Calculated properties

At the r2SCAN + spin-orbit coupling level, electrons in the conduction band of BeCu2GeTe4 (No. 82) (remark: The undoped crystal's own electrons and holes change the coefficient by 10 μV/K or more up to 10¹⁹ per cm³ at 300 K, up to 10¹⁹ at 600 K and up to 10²⁰ at 900 K, and the second set's often at heavier doping and lower temperature too. Those values hang on the gap, and on giving electrons and holes the same relaxation time. r2SCAN usually makes a gap too narrow. HSE06 gives these bands a gap of 0.52 eV) shows a S (600 K, doping 1e+18 cm⁻³) of -34 μV K⁻¹, a S (600 K, doping 1e+19 cm⁻³) of -81 μV K⁻¹, a S (600 K, doping 1e+20 cm⁻³) of -128 μV K⁻¹ and a S (600 K, doping 1e+21 cm⁻³) of -61 μV K⁻¹.